Calculated properties

r²SCAN gives S at the Σ3 (111)[1-10] symmetric tilt grain boundary in fcc Ir (one solute atom per 0.77 nm²) (remark: only its sign was checked against measurements) a Rice-Wang change in the work of separation per solute atom (negative if embrittling) (solute left where the cleavage finds it) of -3.05 eV and a change in the work of separation per area (solute left where the cleavage finds it) of -0.64 J/m².

r²SCAN predicts that RhAl (CsCl prototype), Σ3 (111)[1-10] symmetric tilt GB, O interstitial (one solute atom per 0.61 nm²) (remark: not checked against measurements; the fracture surfaces are metastable) has a Rice-Wang change in the work of separation per solute atom (negative if embrittling) (solute left where the cleavage finds it) of -1.61 eV, a change in the work of separation per area (solute left where the cleavage finds it) of -0.42 J/m² and a free-surface segregation energy from an interstitial site in bulk RhAl (negative if bound) (solute left where the cleavage finds it) of -2.88 eV.

GGA-PBEsol gives H at the Ir/TiN coincidence phase boundary with (111) planes facing each other and N-terminated TiN (one solute atom per 1.02 nm², matched at 16:13 surface cells, rotated by 13.9°, TiN strained by 0.8% and 0.8%) (remark: the same calculation in r2SCAN missed its lab check; an idealized interface, with no sites tried inside the TiN) a Rice-Wang change in the work of separation per solute atom (negative if embrittling) (solute on the Ir fracture surface) of -0.64 eV.

r²SCAN predicts that interstitial F at the metastable form of the coincidence interface of Al-terminated θ-CuAl2(001) with N-terminated WC-type TaN(0001) (one solute atom per 1.08 nm², matched at 3:15 surface cells, rotated by 15°, TaN strained by 0.1% and -3.7%) (remark: this method missed its lab check; an idealized interface, with no sites tried inside the TaN; the clean interface may be only metastable; a lower structure may exist; the fracture surfaces are metastable; a lower, rearranged form on a fracture surface isn't counted; the host has moments that may be an artifact; the conductor would break within itself first) has a Rice-Wang change in the work of separation per solute atom (negative if embrittling) (solute on the TaN fracture surface) of -1.46 eV and a change in the work of separation per area (solute on the TaN fracture surface) of -0.22 J/m².

RPBE gives O at the Σ13 (431)[-111] symmetric tilt grain boundary in fcc Cu (one solute atom per 0.98 nm²) (remark: only its sign in r2SCAN was checked against measurements) a Rice-Wang change in the work of separation per solute atom (negative if embrittling) (solute left where the cleavage finds it) of -0.56 eV.

r2SCAN+rVV10 gives interstitial N at the coincidence interface of NiAl(110) with two sheets of graphene (one solute atom per 1.04 nm², matched at 9:20 surface cells, rotated by 30°, graphene strained by 0.8% and -1.2%) (remark: the same calculation in r2SCAN missed its lab check; an idealized interface, with no sites tried inside the graphene) a Rice-Wang change in the work of separation per solute atom (negative if embrittling) (solute on the graphene fracture surface) of 4.79 eV and a change in the work of separation per area (solute on the graphene fracture surface) of 0.74 J/m².

r²SCAN predicts that Si substituting for Ni at the coincidence interface of NiAl(110) with bcc Ta(110) (one solute atom per 0.70 nm², matched at 2:3 surface cells, rotated by 0°, Ta strained by 0.1% and 0.1%) (remark: this method missed its lab check; an idealized interface, with no sites tried inside the Ta; a lower, rearranged form isn't counted; the conductor would break within itself first) has a Rice-Wang change in the work of separation per solute atom (negative if embrittling) (solute on the NiAl fracture surface) of -0.17 eV and a change in the work of separation per area (solute on the NiAl fracture surface) of -0.04 J/m².

r²SCAN predicts that Ni solute at the Σ9(221)[1-10] STGB in fcc Rh (one solute atom per 0.87 nm²) (remark: only its sign was checked against measurements; the host has moments that may be an artifact) has a Rice-Wang change in the work of separation per solute atom (negative if embrittling) (solute at its most stable site on either fracture surface) of -0.23 eV and a change in the work of separation per area (solute at its most stable site on either fracture surface) of -0.04 J/m².

r²SCAN predicts that W substituting for Al at the Σ3 (111)[1-10] symmetric tilt grain boundary in CsCl-type NiAl (one solute atom per 0.57 nm²) (remark: not checked against measurements) has a Rice-Wang change in the work of separation per solute atom (negative if embrittling) (solute at its most stable site on either fracture surface) of 0.06 eV, a change in the work of separation per area (solute at its most stable site on either fracture surface) of 0.02 J/m² and a free-surface segregation energy from a substitutional site in bulk NiAl (negative if bound) (solute at its most stable site on either fracture surface) of -0.65 eV.

RPBE predicts that C at the Σ13 (31-40)[0001] symmetric tilt grain boundary in hcp Ru (one solute atom per 0.83 nm²) (remark: only its sign in r2SCAN was checked against measurements; the host has moments that may be an artifact) has a Rice-Wang change in the work of separation per solute atom (negative if embrittling) (solute at its most stable site on either fracture surface) of -0.43 eV.

r²SCAN gives N solute atom in the [001]-tilt Σ5 (310) symmetric grain boundary of bcc Mo (one solute atom per 0.78 nm²) (remark: only its sign was checked against measurements) a Rice-Wang change in the work of separation per solute atom (negative if embrittling) (solute left where the cleavage finds it) of -0.94 eV and a change in the work of separation per area (solute left where the cleavage finds it) of -0.19 J/m².

r²SCAN gives S substituting for Si at the coincidence interface of tetragonal MoSi2(110) with N-terminated wurtzite AlN(000-1) (one solute atom per 0.71 nm², matched at 4:9 surface cells, rotated by 0.1°, AlN strained by -2.8% and -3.1%) (remark: this method missed its lab check; an idealized interface, with no sites tried inside the AlN; the conductor would break within itself first; the fracture surfaces are metastable) a Rice-Wang change in the work of separation per solute atom (negative if embrittling) (solute on the MoSi2 fracture surface) of -2.31 eV and a change in the work of separation per area (solute on the MoSi2 fracture surface) of -0.52 J/m².

r²SCAN gives Ru-substituting Sn at the [001] symmetric tilt Σ5 (310) grain boundary in CsCl-type RuAl (one solute atom per 0.84 nm²) (remark: not checked against measurements) a Rice-Wang change in the work of separation per solute atom (negative if embrittling) (solute at its most stable site on either fracture surface) of -2.59 eV, a change in the work of separation per area (solute at its most stable site on either fracture surface) of -0.49 J/m² and a free-surface segregation energy from a substitutional site in bulk RuAl (negative if bound) (solute at its most stable site on either fracture surface) of -3.56 eV.

GGA-PBEsol predicts that the Ru(0001)/bcc Ta(110) CSL heterointerface containing Si (one solute atom per 0.76 nm², matched at 6:5 surface cells, rotated by 19.5°, Ta strained by 0.2% and -1.8%) (remark: the same calculation in r2SCAN missed its lab check; an idealized interface, with no sites tried inside the Ta; the conductor would break within itself first) has a Rice-Wang change in the work of separation per solute atom (negative if embrittling) (solute on the Ta fracture surface) of 0.39 eV.

GGA-PBEsol gives Ta at the coincidence interface of Cu(111) with Ta-terminated WC-type TaN(0001) (one solute atom per 0.66 nm², matched at 4:3 surface cells, rotated by 30°, TaN strained by -0.6% and -0.6%) (remark: the same calculation in r2SCAN missed its lab check; an idealized interface, with no sites tried inside the TaN; the conductor would break within itself first) a Rice-Wang change in the work of separation per solute atom (negative if embrittling) (solute on the Cu fracture surface) of 0.51 eV.

GGA-PBEsol predicts that Ta substitution for Co at the Σ11 (113)[1-10] symmetric tilt GB in fluorite CoSi₂ (one solute atom per 0.94 nm²) (remark: not checked against measurements; the fracture surfaces are metastable) has a Rice-Wang change in the work of separation per solute atom (negative if embrittling) (solute left where the cleavage finds it) of 0.60 eV.

GGA-PBEsol gives the W_Cu substitutional defect at the (101) symmetric [010]-tilt grain boundary in θ-CuAl₂ (one solute atom per 0.92 nm²) (remark: not checked against measurements; a lower structure of the clean boundary exists) a Rice-Wang change in the work of separation per solute atom (negative if embrittling) (solute left where the cleavage finds it) of 0.57 eV.

r²SCAN gives the P-for-Ni substitution at the coincidence-type interphase boundary between (110)-oriented NiAl and (0001)-oriented Ru (one solute atom per 0.93 nm², matched at 8:15 surface cells, rotated by 30°, Ru strained by -0.2% and -2.2%) (remark: this method missed its lab check; an idealized interface, with no sites tried inside the Ru; the conductor would break within itself first) a Rice-Wang change in the work of separation per solute atom (negative if embrittling) (solute on the Ru fracture surface) of -1.02 eV and a change in the work of separation per area (solute on the Ru fracture surface) of -0.18 J/m².

RPBE gives Si substituting for Al at the coincidence interface of Al-terminated θ-CuAl2(001) with O-terminated α-quartz SiO2(0001) (one solute atom per 1.08 nm², matched at 3:5 surface cells, rotated by 15°, SiO2 strained by 3.5% and -0.4%) (remark: the same calculation in r2SCAN missed its lab check; an idealized interface, with no sites tried inside the SiO2; the partner has distorted; the fracture surfaces are metastable; the conductor would break within itself first; the bare oxygen-rich face may have a lower form) a Rice-Wang change in the work of separation per solute atom (negative if embrittling) (solute on the CuAl2 fracture surface) of 0.19 eV.

GGA-PBEsol predicts that interstitial O at the Σ11 (113)[1-10] symmetric tilt grain boundary in L12 Al3Sc (one solute atom per 1.11 nm²) (remark: not checked against measurements) has a Rice-Wang change in the work of separation per solute atom (negative if embrittling) (solute at its most stable site on either fracture surface) of -0.40 eV.

GGA-PBEsol gives Cl substituting for Ir at the Σ3 (112)[1-10] symmetric tilt grain boundary in IrAl with the CsCl structure (one solute atom per 0.88 nm²) (remark: not checked against measurements) a Rice-Wang change in the work of separation per solute atom (negative if embrittling) (solute left where the cleavage finds it) of -4.71 eV.

GGA-PBEsol gives interstitial C at the (101) twin boundary in MnP-type NiSi (one solute atom per 1.01 nm²) (remark: not checked against measurements; the fracture surfaces are metastable) a Rice-Wang change in the work of separation per solute atom (negative if embrittling) (solute left where the cleavage finds it) of -0.81 eV.

RPBE predicts that As substituting for Si at the (011) twin boundary in C54 TiSi2 (one solute atom per 1.13 nm², with a the shortest axis and c the longest) (remark: not checked against measurements) has a Rice-Wang change in the work of separation per solute atom (negative if embrittling) (solute left where the cleavage finds it) of -0.82 eV.

GGA-PBEsol gives H at the coincidence interface of Cu(111) with Ti(0001) (one solute atom per 0.66 nm², matched at 4:3 surface cells, rotated by 30°, Ti strained by -0.6% and -0.6%) (remark: the same calculation in r2SCAN missed its lab check; an idealized interface, with no sites tried inside the Ti; the conductor would break within itself first) a Rice-Wang change in the work of separation per solute atom (negative if embrittling) (solute on the Ti fracture surface) of -0.67 eV.

GGA-PBEsol gives carbon interstitial at the coincident-site interface joining the tetragonal polymorph of MoSi₂(110) to the N-terminated TiN(111) face (one solute atom per 0.71 nm², matched at 4:9 surface cells, rotated by 0.1°, TiN strained by 0.9% and 0.6%) (remark: the same calculation in r2SCAN missed its lab check; an idealized interface, with no sites tried inside the TiN; the fracture surfaces are metastable) a Rice-Wang change in the work of separation per solute atom (negative if embrittling) (solute on the MoSi2 fracture surface) of -1.24 eV.

r2SCAN+rVV10 predicts that interstitial O at the coincidence interface of C54 TiSi2(001) with two sheets of graphene (one solute atom per 0.59 nm², matched at 1:4 surface cells, rotated by 0.1°, graphene strained by -2.8% and -3.4%, with a the shortest axis and c the longest) (remark: the same calculation in r2SCAN missed its lab check; an idealized interface, with no sites tried inside the graphene) has a Rice-Wang change in the work of separation per solute atom (negative if embrittling) (solute on the graphene fracture surface) of 5.00 eV and a change in the work of separation per area (solute on the graphene fracture surface) of 1.36 J/m².

r²SCAN predicts that Ti at the Mo(110)/Ru(0001) coincidence interface (one solute atom per 1.05 nm², matched at 15:16 surface cells, rotated by 24.7°, Ru strained by 3% and 0.9%) (remark: this method missed its lab check; an idealized interface, with no sites tried inside the Ru) has a Rice-Wang change in the work of separation per solute atom (negative if embrittling) (solute on the Ru fracture surface) of 0.17 eV and a change in the work of separation per area (solute on the Ru fracture surface) of 0.03 J/m².

r²SCAN gives O impurity at the Sigma 11 (113) symmetric tilt boundary about [1-10] in fcc Al (one solute atom per 0.93 nm²) (remark: only its sign was checked against measurements) a Rice-Wang change in the work of separation per solute atom (negative if embrittling) (solute at its most stable site on either fracture surface) of -0.45 eV and a change in the work of separation per area (solute at its most stable site on either fracture surface) of -0.08 J/m².

GGA-PBEsol predicts that Nb at the Mo/SiO₂ coincidence phase boundary, (110) plane of Mo against the O-terminated (0001) plane of α-quartz SiO₂ (one solute atom per 1.19 nm², matched at 17:6 surface cells, rotated by 4.7°, SiO2 strained by -0.9% and -4.3%) (remark: the same calculation in r2SCAN missed its lab check; an idealized interface, with no sites tried inside the SiO2; the partner has distorted; the conductor would break within itself first; the fracture surfaces are metastable; the bare oxygen-rich face may have a lower form) has a Rice-Wang change in the work of separation per solute atom (negative if embrittling) (solute on the Mo fracture surface) of 0.49 eV.

r²SCAN predicts that ruthenium at the coincidence-lattice interface of copper (111) with the (0001) face of β-phase Si₃N₄ (one solute atom per 0.50 nm², matched at 9:1 surface cells, rotated by 0°, Si3N4 strained by -0.3% and -0.3%) (remark: this method missed its lab check; an idealized interface, with no sites tried inside the Si3N4; the conductor would break within itself first; the fracture surfaces are metastable) has a Rice-Wang change in the work of separation per solute atom (negative if embrittling) (solute on the Cu fracture surface) of 0.53 eV and a change in the work of separation per area (solute on the Cu fracture surface) of 0.17 J/m².

r²SCAN predicts that the C-decorated coherent Ir(111)/Ru(0001) interface (one solute atom per 0.77 nm², matched at 1:1 surface cells, rotated by 0°, Ru strained by 0.5% and 0.5%) (remark: this method missed its lab check; an idealized interface, with no sites tried inside the Ru; the conductor would break within itself first) has a Rice-Wang change in the work of separation per solute atom (negative if embrittling) (solute on the Ru fracture surface) of -2.25 eV and a change in the work of separation per area (solute on the Ru fracture surface) of -0.47 J/m².

RPBE predicts that Ni segregant at the Ti-terminated Mo(110)/TiN(111) coincidence interface (one solute atom per 0.98 nm², matched at 14:13 surface cells, rotated by 0.8°, TiN strained by 0.2% and -2.7%) (remark: the same calculation in r2SCAN missed its lab check; an idealized interface, with no sites tried inside the TiN) has a Rice-Wang change in the work of separation per solute atom (negative if embrittling) (solute on the TiN fracture surface) of -0.34 eV.